Sn–O bond cleavage in Sn(OH)₃-OSn(OH)₃ (a cluster model of SnO₂) by HF₂⁻ in aqueous solution (2 additional explicit H₂O, etchant at 1 mol L⁻¹, path starting with binding of the new group at the metal center) was studied in ωB97M-V/SMD//B3LYP-D4 (remark: this method missed its lab check; the change with temperature is unreliable; the metal has fewer neighbors than in many solids, so may react far more easily than its film; the metal may hold too few waters; ωB97M-V's barriers on metals are below measured ones; forms with a further bridge, which can be much lower, were left out), where its free energy of activation ΔG_act (80 °C, max. rise from reactants or any prior minimum) equals 53.3 kJ/mol and its decadic logarithm of the Eyring–Polanyi rate per bond in s⁻¹ at 80 °C with etchant at 1 mol dm⁻³ equals 5.0.
Within PBEsol ΔSCF on r2SCAN+rVV10 geometries, a C atom (in C12H10Co2O6; bonded to O, C and 2 Co) of reacted dicobalt hexacarbonyl tert-butylacetylene (rearranged) on pristine monoclinic ZrO₂(-111) (coverage 0.75 × 10¹⁴ cm⁻²) (remark: its lab check passed, but had no case like this; other products may be lower; less sure, as electrons probably drifted into a level that the hole pulls down) is found to have a C 1s core ionization energy (relative to the vacuum level of the surface with no adsorbate, calibrated using one experimental peak) of 291.79 eV.